Simulation summary

| crystal | space group | system | theory | result |
|---|---|---|---|---|
| tetragonal CuPt2Si | P4/mmm | on the lattice of Rh2CuSi | DFT-HSE06 | calculated band gap 0.00 eV |
| tetragonal SnIn2MgAs4 | I-42m | at 2 GPa | PBEsol+D3(BJ) | V/N 26.1 A^3/atom |
| tetragonal Mg3GeTe4 | I-42m | - | DFT-r2SCAN | calculated band gap 1.30 eV |
| tetragonal Cu2CdMg | I4/mmm | on the lattice of MgAgCu2 | DFT-r2SCAN | ρab (phonon-limited, 300 K) 5.173 μΩ·cm; phonon resistivity ρph parallel to c at T = 300 K 5.420 μΩ·cm; electron-phonon coupling constant λ 0.290; electron mean free path (EMFP) at 300 K 17.54 nm |
| rhombohedral TaLaBa2O6 | R-3 | - | DFT-r2SCAN | calculated minimum vertical band gap 4.293 eV |
| YAg2GaS4 | I-4 | - | DFT-HSE06 | calculated minimum vertical band gap 2.901 eV |
| rhombohedral GaAcF6 | R-3m | at 12 GPa | DFT-HSE06 | lattice parameter along the a axis 6.935 angstrom; unit cell dimension c 6.773 angstrom; mass density 7.252 g/cc; mean NN distance 1.942 angstrom; shortest Ga–neighbor distance in the first coordination shell 1.854 angstrom; longest center-to-vertex distance in the Ga coordination polyhedron 1.854 angstrom |
| orthorhombic Sn2In2Ag | Fmm2 | - | DFT-HSE06 | V/N 24.8 A^3/atom |